WC run on Mg2GeO4 (space group Fd-3m), C substituting for O, 1 in 32 finished: net spin magnetisation per cell = 2 Bohr magnetons, largest single-site spin moment (m_max) = 1.528 Bohr magnetons
SCAN+rVV10 run on Ta2WGe6 (space group #21), (001) face, 20.1-Å-thick slab (remark: doubtful: it includes the strain energy of another functional's geometry) finished: surface energy per unit area = 1.92 J/m2
GW (G0W0@HSE06) run on α-CaB2H8 (space group #70), neutral vacancy on the H sublattice (V_H) (site 1 of 2), 44-atom supercell finished: computed gap between the highest occupied and lowest unoccupied levels = 4.366 eV
DFT-PBEsol run on Zr3TiMo4Ge4 (space group #6) finished: D(E) averaged from about 0.4 eV below to about 0.4 eV above E_F = 0.506 states/eV per atom, alloy formation enthalpy from the Pnma parent compounds ZrMoGe and TiMoGe = 8.860 meV per atom
r2SCAN+D3(BJ) run on Hf2S3Se (space group #164) finished: average volume per atom = 23.0 Å³ per atom
DFT-PBEsol run on Ti2CoCu (space group #99), (110) face, 8.6-Å-thick slab finished: electron work function = 4.30 eV
PET-OMAD-S (machine-learned potential) run on Ti2Ru4PtAl3 (space group R3m), neutral Pt-on-Ru antisite (site 2 of 4), 30-atom cell, from the pure elements finished: formation energy E_f = -0.78 eV
DFT-PBEsol run on Pd3Au2AgSn6 (space group C2/m) finished: heat of formation = -0.36 eV atom⁻¹
mBEEF run on YSc2Pd4In (space group #166) finished: D(E) averaged from about 0.4 eV below to about 0.4 eV above E_F = 0.559 states/eV per atom
DFT-PBEsol run on La2Pd4Ga3Al (space group #115), neutral vacancy on the Pd sublattice (V_Pd) (site 3 of 3), 30-atom supercell finished: D(E) averaged from about 0.4 eV below to about 0.4 eV above E_F = 0.710 states/eV per atom
HISS run on Mo4Cr3 (space group I4/mmm), (100) surface, 6.0 Å film finished: electron work function = 3.69 eV
DFT-PBEsol run on ZrV4Ru5 (space group #123), neutral Zr-on-Ru antisite (Zr_Ru) (14-fold site), 40-atom supercell finished: D(E) averaged from about 0.4 eV below to about 0.4 eV above E_F = 1.051 states/eV per atom
DFT-r2SCAN run on Hf2CoSi2 (space group #12), Ge incorporated on the Si sublattice (Ge_Si) (next to 3 Co, 5 Hf and 1 Si), 1 in every 12 substituted finished: lattice constant a = 9.766 Å, unit-cell parameter b = 3.859 Å, c-axis lattice parameter = 9.325 Å, average distance from the dopant site to its 9 nearest neighbors = 2.611 Å, ΔV_atom/V_atom = 0.533 %
HSEsol run on BaMnRhP2 (space group #119), Re incorporated on the Mn sublattice (Re_Mn), 1 in every 5 substituted finished: D(E) averaged from about 0.4 eV below to about 0.4 eV above E_F = 0.315 states/eV per atom
DFT-r2SCAN run on InGa5AlAs7 (space group #160), neutral vacancy on the Ga sublattice (V_Ga) (site 1 of 5), 42-atom supercell, referenced to the pure elements (remark: doubtful) finished: formation energy E_f = 3.83 eV
DFT-HSE06 run on SrCa3Au4 (space group #123), neutral vacancy on the Ca sublattice (V_Ca) (site 2 of 3), 32-atom supercell finished: D(E) averaged from about 0.4 eV below to about 0.4 eV above E_F = 0.531 states/eV per atom
r2SCAN+rVV10 run on Mn2CoAl (space group #216), Ag incorporated on the Mn sublattice (Ag_Mn) (next to 4 Co and 4 Mn), 1 in every 16 substituted (remark: doubtful: the run may have ended in a false, metastable or unconverged electronic or spin state) finished: energy of substitution = 1.37 eV
r2SCAN+D3(BJ) run on HfSnS4 (space group #11) finished: average volume per atom = 22.7 Å³ per atom
DFT-HSE06 run on Mn2ZrWO8 (space group Cmmm) (remark: not the ground state) finished: net magnetic moment μ = 0.67 μB/atom
DFT-PBEsol run on Pb2Mg2As2O8ClF (space group #5) finished: heat of formation = -1.73 eV atom⁻¹
DFT (LDA) run on ZrTiSe2Te2 (space group #156) finished: D(E) averaged from about 0.4 eV below to about 0.4 eV above E_F = 0.412 states/eV per atom
r2SCAN+rVV10 run on NaBiZr2O6 (space group #146), Sb incorporated on the Bi sublattice (Sb_Bi), 1 in every 4 substituted finished: energy of substitution = 0.24 eV
DFT-PBEsol run on Mg2CdZnTe4 (space group #8) finished: electron effective mass m* = 0.13 m₀
DFT-PBEsol run on Hf2Rh6C (space group #225), (111) face, 4.6-Å-thick slab (remark: doubtful) finished: D(E) averaged from about 0.2 eV below to about 0.2 eV above E_F = 1.285 states/eV per atom
DFT-HSE06 run on Ga2O3 (space group P63/mmc) finished: computed largest eigenvalue gap in the neighborhood of the Fermi level = 3.888 eV, computed gap between the highest occupied and lowest unoccupied levels = 3.888 eV [measured: Ga2O3 (C2/m): band gap = 4.8 eV (approximate)]
HISS+SOC run on In2PSb (space group Cm), (010) surface, 8.8 Å film finished: CBM depth below vacuum = 3.67 eV
BEEF-vdW run on CaMgAg4Au (space group I-4m2) finished: heat of formation = -0.27 eV atom⁻¹
HSE06+D3(BJ) run on Ga4TeSe2S (space group #6) finished: computed bandgap energy = 1.63 eV
DFT-HSE06 run on VMo6 (space group #166), (10-11) face, 3.7-Å-thick slab finished: electron work function = 3.95 eV
PET-OMat-S (machine-learned potential) run on Sr6PtBi2 (space group P-62m) finished: K_0 = 27 GPa
r2SCAN+D3(BJ) run on In4GaN5 (space group #160), neutral F interstitial (F_i), 30-atom supercell, referenced to the pure elements finished: formation energy E_f = -1.52 eV
DFT-HSE06 run on ScHfZr2N (space group #10), Sn incorporated on the Zr sublattice (Sn_Zr), 1 in every 12 substituted finished: energy of substitution = 0.97 eV